protolytic cleavage of a ligand from ZrF4 by HN(CH3)2 yielding Zr(N(CH3)2)F3 and HF in the gas phase
functional: ωB97X-D3(BJ)
Zr-N distance (new bond in the first product): 2.00 Å
Zr-N Mayer bond order (new bond in the first product): 0.99
Hirshfeld charge on the Zr in the first product: 0.91 e
H-F distance (new bond in the second product): 0.93 Å
H-F Mayer bond order (new bond in the second product): 0.97